Computed values

With RPBE//rev-vdW-DF2, we obtain for Ta(CH3)3Cl2* → Ta(CH3)2Cl2* + CH3* on Si-terminated TaSi2(10-12) (remark: the reactant is unbound in this method, so this means little) a forward barrier E_a,fwd, referenced to the adsorbed reactant of 0.31 eV.

With RPBE//rev-vdW-DF2, we obtain for CH3CH2I(ads) → C2H5(ads) + I(ads) on the Rh(111) surface a forward barrier E_a,fwd, referenced to the adsorbed reactant of 0.54 eV and a saddle-point energy with respect to the gaseous reactant of 0.22 eV.

With rev-vdW-DF2, we obtain for the reaction cyclo[CH2CH2CH2CHCHCH]* → chd* + H* on Mo(321) (chd: 1,3-cyclohexadiene) (remark: this method missed its lab check) a forward barrier E_a,fwd, referenced to the adsorbed reactant of 0.39 eV.

With optB88-vdW//rev-vdW-DF2, we obtain for the reaction Ti(CH3)(Cp)* → Ti(Cp)* + CH3* on Si-terminated C49-TiSi2(021) (axes a < c < b) (remark: the same calculation in rev-vdW-DF2 missed its lab check) a forward barrier E_a,fwd, referenced to the adsorbed reactant of 0.32 eV.